Q: What does B2GP-PLYP-D3(BJ)//ωB97X-D3(BJ) give for the F⁻ + IrCl⁺ ion-pair channel of gas-phase IrFCl under electron impact (remark: not checked against measurements)?
A: The minimum energy thermochemically required for the reaction at 0 K is 10.32 eV.

Task: estimate the PBE0-D3(BJ)//ωB97X-D3(BJ) result for electron-impact ion-pair formation from gas-phase TaF<sub>5</sub>(C<sub>2</sub>H<sub>4</sub>) producing TaF<sub>5</sub>⁻ and C<sub>2</sub>H<sub>4</sub>⁺ (remark: not checked against measurements).
Answer: minimum energy thermochemically required for the reaction at 0 K 9.51 eV

Task: estimate the B2GP-PLYP-D3(BJ)//ωB97X-D3(BJ) result for the gas-phase dissociative electron attachment e⁻ + SeCl(NMe2) → SeCl⁻ + NMe2 (remark: not checked against measurements).
Answer: minimum energy thermochemically required for the reaction at 0 K -0.01 eV

Q: What does r2SCAN-D4//ωB97X-D3(BJ) give for the gas-phase dissociative electron attachment e⁻ + PhPO3H2 → C6H6O3P (SMILES [O]P(=O)(O)c1ccccc1) + H⁻ (parent molecule: phenylphosphonic acid) (remark: not checked against measurements)?
A: The minimum energy thermochemically required for the reaction at 0 K is 3.73 eV.

Task: estimate the CCSD(T)//ωB97X-D3(BJ) result for the gas-phase dissociative electron attachment e⁻ + Te(vinyl)2 → Te(vinyl) + C2H3⁻ (remark: not checked against measurements).
Answer: minimum energy thermochemically required for the reaction at 0 K 1.94 eV

Task: estimate the r2SCAN-D4//ωB97X-D3(BJ) result for the gas-phase dissociative ionization e⁻ + Ta(NtBu)(NH2) → Ta(NH2) + NtBu⁺ (rearranged) + 2 e⁻ (remark: not checked against measurements).
Answer: minimum energy thermochemically required for the reaction at 0 K 11.66 eV

Task: estimate the PBE0-D3(BJ)//ωB97X-D3(BJ) result for the gas-phase dissociative ionization e⁻ + TaCl5(thf) → TaCl4(thf)⁺ + Cl + 2 e⁻ (thf: tetrahydrofuran) (remark: not checked against measurements).
Answer: minimum energy thermochemically required for the reaction at 0 K 10.09 eV

Q: What does PBE0-D3(BJ)//ωB97X-D3(BJ) give for dissociative electron capture by gaseous WCl<sub>3</sub>Br to give WCl<sub>3</sub>⁻ and atomic bromine (remark: not checked against measurements)?
A: The minimum energy thermochemically required for the reaction at 0 K is 1.47 eV.